Simulation summary

We ran PBEsol on tetragonal Cu2ZnI4 [P-42m, No. 111] and found that its ΔEf is -0.49 eV per atom.
We ran LDA on tetragonal MgRh2B2 [I4/mmm, No. 139] and found that its ΔEf is -0.47 eV per atom.
We ran HSE06 on monoclinic BaSr2LaO4 [Cm, No. 8] and found that its ΔEf is -2.70 eV per atom.
We ran TPSS on orthorhombic In2Ga2AsSb3 [Pmm2, No. 25] (remark: doubtful: it includes the strain energy of another functional's geometry) and found that its ΔEf is -0.10 eV per atom.